{"formula": "c-BN", "case": "Zn on B's site, charge -1, no free-carrier scattering, 1e20 defects/cm³", "xc": "r2SCAN + T-matrix and Boltzmann transport", "remark": "this method missed its lab check on dopants that give free carriers; the defect's scattering is probably a little low", "phononic thermal conductivity k_ph at 200 K [W/(m K)]": 516, "phononic thermal conductivity k_ph at 400 K [W/(m K)]": 305, "phononic thermal conductivity k_ph at 600 K [W/(m K)]": 257}
{"formula": "conversion of Ta(CH3C(CH2)CH3)F4* to TaF4* plus CH3C(CH2)CH3* on the Al3Ta(110) slab terminated by aluminum", "xc": "rev-vdW-DF2", "remark": "this method missed its lab check; the barrier may be too low, as DFT didn't follow the whole path", "activation barrier relative to the adsorbed reactant [eV]": 0.82}
{"formula": "amorphous Al2O3 with 7.2 OH per 100 Å² of surface", "case": "reaction C3H9OSi* + H* → C3H10OSi at a full inhibitor layer of chlorotrimethylsilane (bound by SiMe3Cl + H* → SiC3H9* + HCl; 2.7 per nm²), 1.11 nm² cell", "xc": "r2SCAN+rVV10", "remark": "one patch of a glass that a learned potential made; the slab has a lower form", "Bader charge on the reacting Al atom in the transition state [e]": 2.59, "Bader charge on the reacting H atom in the transition state [e]": 0.64}
{"formula": "2H-WS2 (P63/mmc) substitutionally doped with chlorine to 7.7×10²⁰ cm⁻³ (2.08% of the sulfur sites)", "case": "bulk layered crystal, periodic array of neutral dopants, at the undoped r2SCAN+rVV10 lattice, no spin-orbit coupling", "xc": "r2SCAN on r2SCAN+rVV10 geometries", "remark": "the same calculation in HSE06 missed its lab check", "m*_opt ∥ c (undoped host, rigid bands, same n) [mₑ]": 0.586, "optical effective mass normal to c of the undoped host at the same electron density in the rigid-band approximation [mₑ]": 0.642}
{"formula": "amorphous In-Zn oxide (In:Zn = 1:1)", "case": "O atom (bonded to 1 In and 3 Zn; 2.87 Å from the defect) at an O vacancy (charge 0; the missing O was bonded to 1 In and 3 Zn; nearest metals In at 1.7 Å, Zn at 1.7 Å, Zn at 1.7 Å, Zn at 2.6 Å and Zn at 3.3 Å)", "xc": "HSE06 on r2SCAN geometries", "remark": "such values missed their lab check; a learned potential made the glass", "electric quadrupole coupling constant C_Q of the O-17 nucleus [MHz]": 2.47}
{"formula": "otherwise clean Si0.5Ge0.5(001)-(2×1) strained to the Si lattice constant (−2.0%)", "case": "reaction Si2H5* → SiH(SiH3)* + H* (decomposition of an adsorbed fragment; the group's H moves to a surface Si atom that is three or more bonds from its site, and its Si atom bonds to a surface Si atom that is bonded to its site) at the two atoms of one dimer (Si-Si2H5 and Si-H), 2.36 nm² cell", "xc": "r2SCAN+rVV10", "remark": "one random arrangement of the alloy", "change in the calculated reaction energy on including ZPE [eV]": -0.01}
{"formula": "α-cristobalite SiO2(101) with 4.9 single silanols per nm²", "case": "reaction O-HfCl3* + MeNH2 → O-HfCl2(NHMe)* + HCl (co-reactant's ligand exchange; following O-H* + HfCl4 → O-HfCl3* + HCl; the grafted Hf is bonded to one O and one OH of the surface), 1.63 nm² cell", "xc": "ωB97M-V//r2SCAN+rVV10", "remark": "r2SCAN+rVV10 missed its lab check on barriers; a lower path may exist; the saddle may be that of another motion", "activation energy from the adsorbed state [eV]": 2.06, "ΔE‡ measured from the infinitely separated reactants [eV]": 0.68, "reverse barrier height with respect to the products in their adsorbed state [eV]": 0.09, "E_a,overall incl. desorption (largest energy increase from any state to a later one) [eV]": 2.25}
{"formula": "aqueous equilibrium [Ge(OH)5]⁻ + C6H6O2 ⇌ [Ge(C6H4O2)(OH)3]⁻ + 2 H2O", "case": "ligand, in any protonation state: catecholate", "xc": "DLPNO-CCSD(T)/CBS//B3LYP-D4 plus ωB97M-V/SMD solvation with no outer waters", "remark": "not checked against measurements, and ωB97M-V/SMD's mean absolute error on binding constants is 8.1 log units", "logarithm of the equilibrium constant (log_10 K) at 25 °C": 9.5}
{"formula": "am-InGaZnO4", "case": "O atom (bonded to 1 In, 1 Ga and 1 Zn; 2.84 Å from the defect) at interstitial H (charge -1; as H on metal; nearest metals In at 1.8 Å, In at 2.0 Å, Ga at 2.7 Å, Zn at 2.7 Å and Zn at 3.0 Å)", "xc": "DFT (r2SCAN)", "remark": "not checked against measurements; a learned potential made the glass; usually not the lowest form at this charge; includes a lasting rearrangement of the glass; without the cell's charged background, about 0.2 eV higher per unit of positive charge; with the core hole its sign may differ", "O 1s binding energy shift in the initial-state approximation, relative to the O mean in the pristine film [eV]": -0.55, "initial-state oxygen 1s core-electron binding energy minus that of the same atom without the defect [eV]": -0.06}
{"formula": "non-crystalline In–Ga–Zn oxide with [In]:[Ga]:[Zn] = 4:1:1", "case": "O atom (neighbours Ga at 1.87 Å (which has 5 O), In at 2.08 Å (6 O), In at 2.14 Å (5 O); 2.56 Å from the defect) at an O vacancy (charge 0; the missing O was bonded to 3 In and 1 Zn; nearest metals In at 1.7 Å, In at 2.1 Å, Zn at 2.3 Å, In at 2.4 Å and Zn at 3.3 Å)", "xc": "DFT (r2SCAN)", "remark": "not checked against measurements; a learned potential made the glass; it may ionize in a larger cell; with the core hole its sign may differ", "O 1s binding energy shift in the initial-state approximation, relative to the O mean in the pristine film [eV]": 0.28, "initial-state oxygen 1s core-electron binding energy minus that of the same atom without the defect [eV]": 0.29}
{"formula": "β-Si3N4(0001) (6.0 NH2/nm², 6.0 NH/nm²)", "case": "N atom (in C6H20N4Ta; bonded to 2 H and Ta; accepting an H bond from N) of the adsorbed product of the step N-Ta(NMe2)4* + NH3 → N-Ta(NH2)(NMe2)3* + HNMe2 (earlier: Ta(NMe2)5 binds at N-H and loses NMe2 as HNMe2), coverage 0.67 per nm²", "xc": "HSE06 ΔSCF on r2SCAN+rVV10 geometries", "remark": "not checked against measurements; the product may have lower forms", "ΔBE(N 1s) vs. gas-phase NH3 (reference N bonded to 3 H) [eV]": -3.61}
{"formula": "non-crystalline In–Ga–Zn oxide with [In]:[Ga]:[Zn] = 1:2:1", "case": "Ga atom (bonded to 5 O and 1 H; to 5 O without the defect; 1.96 Å from the defect) at an O vacancy holding two H (charge 0; as two H on metals; the missing O was bonded to 1 Ga and 3 Zn; nearest metals Zn at 1.7 Å, Zn at 1.9 Å, Zn at 1.9 Å, Ga at 2.4 Å and In at 3.5 Å)", "xc": "DFT (r2SCAN)", "remark": "not checked against measurements; a learned potential made the glass; includes a lasting rearrangement of the glass; with the core hole its sign may differ", "Ga 1s binding energy shift in the initial-state approximation, relative to the Ga mean in the pristine film [eV]": -0.30, "initial-state gallium 1s core-electron binding energy minus that of the same atom without the defect [eV]": -0.02}